DFT results

rev-vdW-DF2 run on H2O on clean IrO2(110), not dissociated, surface concentration 0.83E14 cm-2 (remark: the thin slab distorts) finished: min. d(O–Ir), adsorbate O to surface Ir = 2.10 Å
rev-vdW-DF2 run on EtCOOH adsorbed on bare Ir(111), not dissociated, surface concentration 0.98E14 cm-2 finished: min. d(O–Ir), adsorbate O to surface Ir = 2.15 Å